Computed values

Calculations on Sc6Sn2O (P-3m1, #164) with PBEsol yield a lowest optical phonon at the zone centre (negative if imaginary) of 108.1 cm⁻¹, a resistivity from phonons at 300 K (in the basal plane) of 56.94 μΩ cm, a resistivity from phonons at 300 K (along c) of 82.72 μΩ cm, an electron-phonon coupling constant λ of 0.323 and an electrons' mean free path at 300 K of 3.030 nm.
Calculations on TiWVC3 (P3m1, #156) with SevenNet-l3i5 (machine-learned potential) yield a lowest optical phonon at the zone centre (negative if imaginary) of 102.3 cm⁻¹.
Calculations on Sr7CaP4 (R3m) with HSE06 yield a lowest optical phonon at the zone centre (negative if imaginary) of 66.26 cm⁻¹.
With EAM (force field), we obtain for tetrataenite (NiFe) (uniaxially strained by -3% along [100]) a lowest optical phonon at the zone centre (negative if imaginary) of 355.6 cm⁻¹.
With rVV10, we obtain for In2TeSe (Cm, #8) (remark: doubtful: it relaxed to a cell whose proportions differ from the given one's by over 8%) a lowest optical phonon at the zone centre (negative if imaginary) of 48.12 cm⁻¹.
Calculations on double perovskite strontium aluminum tantalate (biaxial ε∥ = +1%, (110) plane) with PBEsol yield a lowest optical phonon at the zone centre (negative if imaginary) of -53.59 cm⁻¹, a mean electronic relative permittivity of 4.385 and a long-wavelength refractive index (mean over directions) of 2.094.
With r2SCAN, we obtain for V3Mo2 (R-3m, #166) (uniaxially strained by -1.5% along [0001]) a lowest optical phonon at the zone centre (negative if imaginary) of 208.4 cm⁻¹.
Calculations on Sc2Al2BiSb (I4mm) with r2SCAN yield a lowest optical phonon at the zone centre (negative if imaginary) of 68.39 cm⁻¹.